Simulation summary

Task: estimate the PBE0-D3(BJ) on r2SCAN+rVV10 geometries result for the reaction Si-O + HF → Si-F + H-O of one molecule with one Si-O bond in porous low-k organosilicate glass (SiCOH) with two methyl groups per three Si atoms (simulated as Si27C18O45H54) (one bond chosen as representative, 1.62 Å long, coordination 3 O + 1 C at the attacked Si and 2 Si at the leaving O, angle at that O 141°) (remark: the glass is a bond-switching model).
Answer: calculated gap of the cell at Γ (before the molecule comes) 7.82 eV, calculated gap of the cell at Γ (with the molecule beside it, before it reacts) 7.92 eV, calculated gap of the cell at Γ (at the transition state) 7.59 eV and calculated gap of the cell at Γ (in the product) 7.70 eV

Q: What does r2SCAN+rVV10 give for the reaction Si-C + H2S → Si-SH + H-C of one molecule with one Si-C bond in amorphous hydrogenated silicon carbonitride (a-SiCN:H) containing 39 at.% hydrogen (Si36N22C28H54 model) (at one 1.89 Å bond picked for a low transition state and for a low product, with the attacked Si bonded to 1 H, 1 N and 2 C, and the leaving C to 1 H and 3 Si at angles of 90°, 110° and 146° to the bond) (remark: the glass is a bond-switching model)?
A: The calculated gap of the cell at Γ (before the molecule comes) is 3.94 eV, the calculated gap of the cell at Γ (with the molecule beside it, before it reacts) is 3.94 eV, the calculated gap of the cell at Γ (at the transition state) is 2.57 eV and the calculated gap of the cell at Γ (in the product) is 3.87 eV.

Task: estimate the PBE0-D3(BJ) on r2SCAN+rVV10 geometries result for the reaction Al-O + NH3 → Al-NH2 + H-O of one molecule with one Al-O bond in non-crystalline HfAl2O5 (single typical site, bond length 1.79 Å, target Al coordination: 4 O, leaving O coordination: 1 Al and 2 Hf, angles to the bond at O: 120°, 128°) (remark: a learned potential made the glass; the attacked bond doesn't fully break).
Answer: calculated gap of the cell at Γ (in the product) 6.33 eV

Q: What does PBE0-D3(BJ) on r2SCAN+rVV10 geometries give for the reaction Si-O + H2O → Si-OH + H-O of one molecule with one Si-O bond in borophosphosilicate glass with three B and two P to 14 Si (modelled as Si28B6P4O75) (at one 1.66 Å bond picked for a low transition state, with the attacked Si bonded to 4 O, and the leaving O to 1 P and 1 Si at an angle of 123° to the bond) (remark: the glass is a bond-switching model)?
A: The calculated gap of the cell at Γ (before the molecule comes) is 7.81 eV.

Task: estimate the r2SCAN+rVV10 result for the reaction Si-CH3 + HCl → Si-Cl + CH4 of one molecule with one Si-CH3 bond in carbon-doped oxide (SiCOH) with one CH3 per Si (amorphous Si22C22O33H66 model) (a single 1.85 Å bond, picked for its low product energy, between the attacked Si (bound to 2 O, 2 C) and the leaving C (bound to 3 H, 1 Si, angles to the bond 110°, 111°, 112°)) (remark: the glass is a bond-switching model).
Answer: calculated gap of the cell at Γ (before the molecule comes) 5.89 eV, calculated gap of the cell at Γ (with the molecule beside it, before it reacts) 5.89 eV, calculated gap of the cell at Γ (at the transition state) 4.73 eV and calculated gap of the cell at Γ (in the product) 5.89 eV

Q: What does PBE0-D3(BJ) on r2SCAN+rVV10 geometries give for the reaction Mg-O + H2O → Mg-OH + H-O of one molecule with one Mg-O bond in non-crystalline MgAl2O4 (at one 2.14 Å bond picked for a low product, with the attacked Mg bonded to 5 O, and the leaving O to 2 Al and 2 Mg at angles of 106°, 116° and 130° to the bond) (remark: a learned potential made the glass)?
A: The calculated gap of the cell at Γ (before the molecule comes) is 6.06 eV, the calculated gap of the cell at Γ (with the molecule beside it, before it reacts) is 6.17 eV, the calculated gap of the cell at Γ (at the transition state) is 6.14 eV and the calculated gap of the cell at Γ (in the product) is 6.08 eV.

Task: estimate the PBE0-D3(BJ) on r2SCAN+rVV10 geometries result for the reaction Si-O + HCl → Si-Cl + H-O of one molecule with one Si-O bond in non-crystalline Si2N2O (one bond chosen as representative, 1.6 Å long, coordination 3 O + 1 N at the attacked Si and 2 Si at the leaving O, angle at that O 145°) (remark: a learned potential made the glass; the attacked bond doesn't fully break).
Answer: calculated gap of the cell at Γ (at the transition state) 4.67 eV and calculated gap of the cell at Γ (in the product) 5.05 eV

Q: What does PBE0-D3(BJ) on r2SCAN+rVV10 geometries give for the reaction Si-C + H2 → Si-H + H-C of one molecule with one Si-C bond in organosilicate glass (SiCOH) with 25% of the bridging O atoms replaced by CH2 (Si32C16O48H32 supercell) (one typical bond, r = 1.88 Å, θ(Si–C–X) = 107°/108°/118°, nearest neighbors of attacked Si: 2 O and 2 C, of leaving C: 2 H and 2 Si) (remark: the glass is a bond-switching model)?
A: The calculated gap of the cell at Γ (before the molecule comes) is 7.13 eV, the calculated gap of the cell at Γ (with the molecule beside it, before it reacts) is 7.18 eV, the calculated gap of the cell at Γ (at the transition state) is 6.10 eV and the calculated gap of the cell at Γ (in the product) is 7.15 eV.

Task: estimate the PBE0-D3(BJ) on r2SCAN+rVV10 geometries result for the reaction Si-H + H2S → Si-SH + H2 of one molecule with one Si-H bond in Si44N62H26 model of a-SiN:H with 20% hydrogen content (one representative scissile bond of 1.47 Å, first coordination shells: 1 H and 3 N around the attacked Si, 1 Si around the leaving H) (remark: the glass is a bond-switching model; leaves out any barrier to the bond's final parting).
Answer: calculated gap of the cell at Γ (at the transition state) 5.67 eV

Q: What does PBE0-D3(BJ) on r2SCAN+rVV10 geometries give for the reaction Si-N + HF → Si-F + H-N of one molecule with one Si-N bond in amorphous hydrogenated silicon carbonitride (a-SiCN:H) containing 21 at.% hydrogen (Si46N32C26H28 model) (single representative site, d(Si–N) = 1.73 Å, attacked Si coordination: 2 N + 2 C, leaving N coordination: 3 Si, ∠Si–N–Si = 121° and 122° to the breaking bond) (remark: the glass is a bond-switching model; this glass's gap and easiest reactions may be those of defects; the highest of 2 saddles; the attacked bond doesn't fully break)?
A: The calculated gap of the cell at Γ (at the transition state) is 4.57 eV.

Q: What does PBE0-D3(BJ) on r2SCAN+rVV10 geometries give for the reaction Si-C + HF → Si-F + H-C of one molecule with one Si-C bond in a-SiC:H with 42 at.% H (modeled as Si40C44H60) (at one typical 1.89 Å bond of the attacked SiC4 unit, leaving-group C attached to 2 H and 2 Si, its other bonds at 105°, 107° and 115° to this one) (remark: the glass is a bond-switching model; the highest of 2 saddles; a higher saddle may lie on the way)?
A: The calculated gap of the cell at Γ (at the transition state) is 3.88 eV.

Q: What does PBE0-D3(BJ) on r2SCAN+rVV10 geometries give for the reaction Si-O + NH3 → Si-NH2 + H-O of one molecule with one Si-O bond in organosilicate glass (SiCOH) with CH3/Si = 1/3 (Si30C10O55H30 model) (one site chosen for a low-lying TS, d(Si–O) = 1.62 Å, ∠Si–O–Si = 122°, 4 O on the attacked Si, 2 Si on the leaving O) (remark: the glass is a bond-switching model)?
A: The calculated gap of the cell at Γ (before the molecule comes) is 8.08 eV, the calculated gap of the cell at Γ (at the transition state) is 7.74 eV and the calculated gap of the cell at Γ (in the product) is 7.73 eV.